Simulation summary

Mg₂PtAl (P6₃/mmc); optPBE-vdW; density of states within about 0.2 eV of the Fermi level: 0.289 states/eV per atom